Computed values

chalcopyrite SnCdSb₂
functional: r²SCAN+rVV10
mass per unit volume: 5.73 g/cm^3
formation energy with respect to competing phases: -5 meV per atom
cohesive energy of the solid: 2.65 eV per atom
Fermi-level density of states: 0.00 per eV per atom

CuP₂ (P2₁/c)
functional: r²SCAN+rVV10
mass per unit volume: 4.39 g/cm^3
formation energy with respect to competing phases: -27 meV per atom
cohesive energy of the solid: 3.91 eV per atom
expt.: density 4.2 g/cm³

Zr₄MgCa₂₃O₃₂ (Cmmm)
functional: r²SCAN0
mass per unit volume: 3.55 g/cm^3
formation energy with respect to competing phases: 32 meV per atom

Cr3Si-type AlNb₃
functional: r²SCAN+rVV10
mass per unit volume: 7.34 g/cm^3
formation energy with respect to competing phases: 39 meV per atom
cohesive energy of the solid: 6.23 eV per atom
Fermi-level density of states: 1.62 per eV per atom
expt.: density 7.3 g/cm³ (A15)

NaBa4Al2B8O18Cl3 (P42nm)
functional: DFT-r2SCAN
mass per unit volume: 3.66 g/cm^3
formation energy with respect to competing phases: -14 meV per atom
cohesive energy of the solid: 6.28 eV per atom

NaCd3O4 (Cmmm)
functional: DFT-r2SCAN
mass per unit volume: 6.92 g/cm^3
formation energy with respect to competing phases: 47 meV per atom
cohesive energy of the solid: 3.15 eV per atom
Fermi-level density of states: 0.51 per eV per atom

Zr₂HfN₃ (P-3m1)
functional: DFT-r2SCAN
mass per unit volume: 9.36 g/cm^3
formation energy with respect to competing phases: 40 meV per atom
cohesive energy of the solid: 7.28 eV per atom
Fermi-level density of states: 0.32 per eV per atom

Sc₃₀Sb₆NTe₃₀ (P1), ISPIN = 1
functional: r²SCAN+rVV10
mass per unit volume: 5.48 g/cm^3
cohesive energy of the solid: 4.69 eV per atom
Fermi-level density of states: 0.341 per eV per atom

CrAl₇Bi₄O₁₈ (P2)
functional: DFT-r2SCAN
mass per unit volume: 6.25 g/cm^3
formation energy with respect to competing phases: 0 meV per atom
cohesive energy of the solid: 5.54 eV per atom

Mo₃Cs₂O₁₀ (C2/c)
functional: r²SCAN+U
mass per unit volume: 4.04 g/cm^3
formation energy with respect to competing phases: -9 meV per atom

Be2SnSiAs4 (I-4)
functional: r²SCAN+rVV10
mass per unit volume: 4.73 g/cm^3
formation energy with respect to competing phases: 14 meV per atom
cohesive energy of the solid: 3.80 eV per atom

Cu₄Ca₃ (Cmcm)
functional: DFT-r2SCAN
mass per unit volume: 4.25 g/cm^3
formation energy with respect to competing phases: 9 meV per atom
cohesive energy of the solid: 3.22 eV per atom
Fermi-level density of states: 0.54 per eV per atom